DFT results

According to r2SCAN+rVV10 and r2SCAN, Ba4SbAsO [I4mm] has an elastic constant (C11) of 68.7 GPa, an elastic constant (C12) of 27.3 GPa, an elastic constant (C13) of 23.7 GPa, an elastic constant (C33) of 65.7 GPa, an elastic constant (C44) of 17.9 GPa and an elastic constant (C66) of 24.9 GPa. At the r2SCAN+rVV10 and r2SCAN level, NbOCl3 [P-421m] shows an elastic constant (C11) of 19.5 GPa, an elastic constant (C12) of 11.4 GPa, an elastic constant (C13) of 8.2 GPa, an elastic constant (C33) of 87.3 GPa, an elastic constant (C44) of 12.6 GPa and an elastic constant (C66) of 11.6 GPa. At the r2SCAN meta-GGA level, Mg2Ge2As3P [No. 5] shows an elastic constant (C11) of 100 GPa, an elastic constant (C12) of 49.3 GPa, an elastic constant (C13) of 32.6 GPa, an elastic constant (C22) of 98.3 GPa, an elastic constant (C23) of 46.8 GPa and an elastic constant (C33) of 109 GPa. According to r2SCAN meta-GGA, TaPtGa [F-43m] has an elastic constant (C11) of 264 GPa, an elastic constant (C12) of 159 GPa and an elastic constant (C44) of 103 GPa. According to r2SCAN+rVV10 and PBEsol+U, BaFe2Se3 [No. 6] has an elastic constant (C46) of 3.5 GPa. According to r2SCAN meta-GGA, SrBi4Si3O13 [P63] has an elastic constant (C11) of 157 GPa, an elastic constant (C12) of 47.7 GPa, an elastic constant (C13) of 41.9 GPa, an elastic constant (C33) of 124 GPa and an elastic constant (C44) of 43.4 GPa. At the r2SCAN+rVV10 and r2SCAN level, AgAlSnSe4 [No. 82] shows an elastic constant (C16) of 0.5 GPa. At the r2SCAN meta-GGA level, Ba2Sc2O5 [No. 46] shows an elastic constant (C11) of 157 GPa, an elastic constant (C12) of 89.7 GPa, an elastic constant (C13) of 79.8 GPa, an elastic constant (C22) of 177 GPa, an elastic constant (C23) of 56.8 GPa and an elastic constant (C33) of 184 GPa. According to r2SCAN meta-GGA, SnNbO4 [No. 8] has an elastic constant (C46) of -4.3 GPa. At the r2SCAN meta-GGA level, TlCd(NO2)3 [No. 146] shows an elastic constant (C11) of 55.1 GPa, an elastic constant (C12) of 28.2 GPa, an elastic constant (C13) of 29.0 GPa, an elastic constant (C33) of 48.9 GPa, an elastic constant (C44) of 19.3 GPa and an elastic constant (C14) of 5.4 GPa. At the r2SCAN meta-GGA level, Cs2CdV2O6Cl2 [No. 8] shows an elastic constant (C46) of -0.5 GPa. At the r2SCAN+rVV10 and r2SCAN level, MgInAlTe4 [No. 82] shows an elastic constant (C11) of 42.4 GPa, an elastic constant (C12) of 22.7 GPa, an elastic constant (C13) of 23.8 GPa, an elastic constant (C33) of 43.5 GPa, an elastic constant (C44) of 22.8 GPa and an elastic constant (C66) of 22.5 GPa. According to r2SCAN meta-GGA, Na2C2O4N8·3H2O [No. 5] has an elastic constant (C44) of 3.9 GPa, an elastic constant (C55) of 8.8 GPa, an elastic constant (C66) of 16.3 GPa, an elastic constant (C15) of -8.8 GPa, an elastic constant (C25) of -3.6 GPa and an elastic constant (C35) of 0.2 GPa. According to r2SCAN+U and HSE06, Co3TeO6 [R3] has an elastic constant (C11) of 290 GPa, an elastic constant (C12) of 152 GPa, an elastic constant (C13) of 107 GPa, an elastic constant (C33) of 239 GPa, an elastic constant (C44) of 53.4 GPa and an elastic constant (C14) of 11.9 GPa. At the r2SCAN meta-GGA level, RbAu(IO3)4 [No. 5] shows an elastic constant (C46) of -1.3 GPa. According to r2SCAN+rVV10 and r2SCAN, TaIrSe4 [No. 8] has an elastic constant (C11) of 39.4 GPa, an elastic constant (C12) of 18.6 GPa, an elastic constant (C13) of 21.8 GPa, an elastic constant (C22) of 162 GPa, an elastic constant (C23) of 40.2 GPa and an elastic constant (C33) of 148 GPa. According to r2SCAN meta-GGA, Ag2B2SeS3 [No. 5] has an elastic constant (C11) of 101 GPa, an elastic constant (C12) of 70.5 GPa, an elastic constant (C13) of 75.6 GPa, an elastic constant (C22) of 141 GPa, an elastic constant (C23) of 78.8 GPa and an elastic constant (C33) of 149 GPa. At the r2SCAN+rVV10 and r2SCAN level, Ag2HgSiTe3Se [No. 8] shows an elastic constant (C46) of -1.1 GPa. According to r2SCAN meta-GGA, CuBS2 [No. 4] has an elastic constant (C11) of 100 GPa, an elastic constant (C12) of 55.4 GPa, an elastic constant (C13) of 43.7 GPa, an elastic constant (C22) of 86.9 GPa, an elastic constant (C23) of 32.0 GPa and an elastic constant (C33) of 161 GPa. According to r2SCAN meta-GGA, Sr2InAlS5 [No. 36] has an elastic constant (C44) of 25.2 GPa, an elastic constant (C55) of 36.4 GPa and an elastic constant (C66) of 32.5 GPa. According to r2SCAN meta-GGA, sodium hexafluorotitanate [No. 150] has an elastic constant (C11) of 57.0 GPa, an elastic constant (C12) of 26.2 GPa, an elastic constant (C13) of 28.1 GPa, an elastic constant (C33) of 40.2 GPa, an elastic constant (C44) of 16.6 GPa and an elastic constant (C14) of 0.4 GPa. According to r2SCAN+U and HSE06, Ni3Ti3Te2O16 [No. 8] has an elastic constant (C46) of -3.8 GPa. At the r2SCAN meta-GGA level, ordered Mg0.2Cd0.8O [No. 82] shows an elastic constant (C16) of 13.5 GPa. At the r2SCAN meta-GGA level, MgTa2S4 [Imm2] shows an elastic constant (C44) of 15.6 GPa, an elastic constant (C55) of 79.6 GPa and an elastic constant (C66) of 1.1 GPa.